(101)-oriented Sc₃RuC₄ surface (Immm) | DFT (PBEsol) | work function φ: 2.80 eV
PtHg2 (P4/mmm), (111) surface | r2SCAN meta-GGA | work function φ: 4.50 eV
Ba2ZrTaO6 (Fm-3m), (110) surface | r2SCAN meta-GGA | work function φ: 3.56 eV
(112̄3)-oriented Sc₂MoAl₃ surface (R3̄m) | r2SCAN meta-GGA | work function φ: 3.95 eV
(103)-oriented Gd₄Cu₂O surface (I4/mmm) | r2SCAN meta-GGA | work function φ: 2.66 eV
(303̄1)-oriented LaPd₅ surface (P6/mmm) | r2SCAN meta-GGA | work function φ: 4.08 eV
(112̄2)-oriented LaNi₂Ir₃ surface (P6/mmm), spin polarisation off | r2SCAN meta-GGA | work function φ: 4.18 eV
VNiPt2 (Pmmn), (121) surface, no spin | r2SCAN meta-GGA | work function φ: 5.11 eV